Formula  Symmetry  Theory  Magnetic moment per atom [μB per atom]
AgC$_{2}$Sb  P1  r2SCAN+rVV10  0.00
SiP$_{2}$O$_{7}$  R$\bar{3}$  r²SCAN  0.00